Calculated properties

Q: What does PBEsol give for the cesium cadmium zinc phosphide Cs₂CdZnP₂ (P6̄m2)?
A: The elastic tensor component C33 is 51.73 GPa, the elastic tensor component C44 is 14.76 GPa, the ν (Hill average) is 0.241, the polycrystalline longitudinal sound velocity is 3.673 km/s, the isotropic aggregate VS is 2.144 km/s and the Debye temperature derived from elastic moduli is 228.5 K.

Q: What does AM05 give for intermetallic TaNb₂Cr₂Mo (Cmmm) (biaxially strained by -1.2% in the (010) plane)?
A: The calculated band gap is 0.0 eV.

Q: What does PBEsol give for Mo2CuAl (P4/mmm)?
A: The mean atomic volume is 14 Å³/atom.

Task: estimate the HSE06 result for the scandium silver oxide ScAgO₂ (P6₃/mmc).
Answer: calculated direct band gap 4.166 eV

Q: What does HSE06 give for intermetallic SrAgZn₂In (Imm2)?
A: The mean atomic volume is 23 Å³/atom.

Q: What does r²SCAN give for Mg3HgO4 (P-6m2)?
A: The mean atomic volume is 13 Å³/atom.

Q: What does HSE06 give for the scandium nickel arsenide Sc₂NiAs (Amm2) (-3% biaxial strain in (001), no Poisson relaxation)?
A: The calculated band gap is 0.0 eV.

Task: estimate the LDA result for the barium scandium antimonide BaScSb (P4/nmm).
Answer: electronic density of states near the Fermi level (within about 0.2 eV) 1.511 states/eV per atom

Q: What does r²SCAN give for intermetallic TiNbMoZn (P4mm)?
A: The mean atomic volume is 16 Å³/atom.

Task: estimate the PBEsol on HSE06 bands + SOC result for TiSi₃C₄ (P3m1) (uniaxially strained by +1.6% along [11̄00]) (remark: doubtful).
Answer: direction-averaged μe at 300 K 135.8 cm2/V·s, longitudinal electron mobility (parallel to stress, 300 K) 201.7 cm2/V·s and μn (⊥ stress, avg., 300 K) 102.9 cm2/V·s

Task: estimate the PBEsol result for Ca4Po3S (Pm-3m).
Answer: B0 40 GPa

Task: estimate the rMS-RPBEl result for intermetallic Ti₄W₅ (P3̄m1).
Answer: ΔEf 0.0 eV per atom

Q: What does HSE06 give for inverse spinel MgGa2O4 (Imma)?
A: The calculated band gap is 4.6 eV.

Task: estimate the r²SCAN+D3(BJ) result for Ga₂Se₂S (Cm).
Answer: crystallographic density Dx 4.935 g cm⁻³, mean NN distance 2.377 Å, a-axis lattice constant 19.21 Å, b 3.753 Å, unit-cell edge length c 6.153 Å and ∠(a, c) of the conventional cell 91.36 degrees

Task: estimate the r²SCAN result for CdMg₂SO₂ (Cm) (remark: doubtful).
Answer: average ε∞ 4.128 and polarization-averaged long-wavelength refractive index 2.032

Q: What does HSE06 give for the cesium magnesium cadmium phosphide CsMg₂Cd₂P₃ (P4mm)?
A: The calculated direct band gap is 2.021 eV.

Task: estimate the PBEsol result for Ga3Bi3TeSe5 (Cm).
Answer: mean atomic volume 26 Å³/atom

Q: What does rSCAN give for TaVCN (P-3m1)?
A: The ΔEf is -0.7 eV per atom.

Task: estimate the PET-OMat-S (machine-learned potential) result for the tin carbide Sn₇C₃ (Imm2).
Answer: mean atomic volume 23 Å³/atom

Q: What does LDA (VWN) give for the cobalt titanium silicide Co₂TiSi₂ (I4/mmm)?
A: The electronic density of states near the Fermi level (within about 0.2 eV) is 0.559 states/eV per atom.

Task: estimate the r²SCAN result for zincblende BeSe (F4̄3m) (+3% [001]/[110] shear strain).
Answer: lowest optical-branch frequency at the BZ center (negative for an imaginary mode) 480.9 cm^-1, average κL at 300 K 97.40 W/(m K) and average lattice thermal conductivity of the isotopically pure crystal at 300 K 227.5 W/(m K)

Q: What does HSE06 give for Mn₂OSe (I4̄2d) (remark: not the ground state)?
A: The net magnetic moment μ is 2.5 μB/atom.

Q: What does r²SCAN give for ordered Sn₀.₂Si₀.₈ (R3̄m)?
A: The calculated band gap is 0.3 eV.

Q: What does r²SCAN give for the yttrium silver hafnium sulfide YAgHfS₄ (Imma)?
A: The a-axis lattice constant is 7.558 Å, the b is 7.888 Å, the unit-cell edge length c is 11.01 Å, the crystallographic density Dx is 5.098 g cm⁻³ and the mean NN distance is 2.568 Å.